| crystal | space group | observed | theory | result |
|---|---|---|---|---|
| tetragonal ScSbTe | P4/nmm | - | r²SCAN | theoretical density 6.36 g/cm³; E_compound − E_competing phases 81 meV per atom; cohesive energy 3.92 eV atom⁻¹; electronic DOS g(E_F) 0.18 per eV per atom |
| orthorhombic Ag3SbS4 | Pmn21 | - | r²SCAN | theoretical density 4.92 g/cm³; E_compound − E_competing phases 9 meV per atom; cohesive energy 3.05 eV atom⁻¹ |
| anti-ThCr2Si2-type Gd2BiO2 | - | - | r²SCAN | theoretical density 8.85 g/cm³; E_compound − E_competing phases -93 meV per atom; cohesive energy 6.07 eV atom⁻¹; electronic DOS g(E_F) 0.13 per eV per atom |
| tetragonal dibarium nitride (Ba2N) | I4/mcm | - | r2SCAN+rVV10 | theoretical density 4.69 g/cm³; E_compound − E_competing phases 87 meV per atom; cohesive energy 3.63 eV atom⁻¹; electronic DOS g(E_F) 0.25 per eV per atom |
| rhombohedral GeMoN4 | R3m | - | r²SCAN | theoretical density 6.71 g/cm³; E_compound − E_competing phases 254 meV per atom; cohesive energy 4.79 eV atom⁻¹ |
| orthorhombic indium(II) sulfide | Pnnm | density 5.18 g/cm³ | r2SCAN+rVV10 | theoretical density 5.13 g/cm³; E_compound − E_competing phases -35 meV per atom; cohesive energy 3.55 eV atom⁻¹ |
| orthorhombic calcium nickel oxide (Ca2NiO4) | Pbam | - | r²SCAN | theoretical density 4.17 g/cm³; E_compound − E_competing phases 81 meV per atom; cohesive energy 5.10 eV atom⁻¹ |
| trigonal strontium zirconium oxide (Sr2Zr7O16) | P-31m | - | r²SCAN | theoretical density 5.53 g/cm³; cohesive energy 7.18 eV atom⁻¹ |
| orthorhombic Ba10Mg2Al2RuTa2W3O30 | Immm | - | r2SCAN+U | theoretical density 7.55 g/cm³ |
| orthorhombic ZnGaO(BO3) | Pnma | - | r²SCAN | theoretical density 5.25 g/cm³; E_compound − E_competing phases 52 meV per atom; cohesive energy 5.26 eV atom⁻¹ |
| cubic tungsten iron germanide (WFeGe) | F-43m | - | r²SCAN | theoretical density 11.88 g/cm³; E_compound − E_competing phases 75 meV per atom; cohesive energy 5.46 eV atom⁻¹ |
| Mg12SeS22 | P-3 | - | HSE06 | theoretical density 2.66 g/cm³; E_compound − E_competing phases 45 meV per atom |
| trigonal lithium gold telluride (Li4Au2Te3) | P-3m1 | - | r2SCAN+D4 | theoretical density 6.55 g/cm³; E_compound − E_competing phases 91 meV per atom |
| rhombohedral bismuth indium telluride (BiIn2Te4) | R-3m | - | optB86b-vdW | theoretical density 7.00 g/cm³; E_compound − E_competing phases 28 meV per atom; electronic DOS g(E_F) 0.31 per eV per atom |
| chalcopyrite CuBS2 | - | - | r²SCAN | theoretical density 4.09 g/cm³; E_compound − E_competing phases -16 meV per atom; cohesive energy 4.44 eV atom⁻¹ |
| rhombohedral Ba4SrFeOs2O12 | R-3m | - | r2SCAN+U | theoretical density 7.31 g/cm³; E_compound − E_competing phases 8 meV per atom; electronic DOS g(E_F) 0.35 per eV per atom |